Simulation summary

When delafossite AgScO2 (space group R-3m) is calculated with AFQMC on cohesion (with the RPA's size correction), the auxiliary-field QMC cohesive energy E_coh is 5.58 eV atom⁻¹ and the proportion of the cohesion energy arising from correlation effects is 37 %.
When half-Heusler LiMgP (space group F-43m, #216) is calculated with AFQMC on cohesion (with the RPA's size correction), the auxiliary-field QMC cohesive energy E_coh is 3.15 eV atom⁻¹ and the proportion of the cohesion energy arising from correlation effects is 38.1 %.
When potassium indium oxide (KInO2) (space group R-3m, #166) is calculated with AFQMC on cohesion (with the RPA's size correction), the auxiliary-field QMC cohesive energy E_coh is 4.094 eV atom⁻¹ and the proportion of the cohesion energy arising from correlation effects is 46 %.
When calcium silver fluoride (CaAgF3) (space group R3c, #161) is calculated with AFQMC on cohesion (with the RPA's size correction), the auxiliary-field QMC cohesive energy E_coh is 4.37 eV atom⁻¹ and the proportion of the cohesion energy arising from correlation effects is 26.5 %.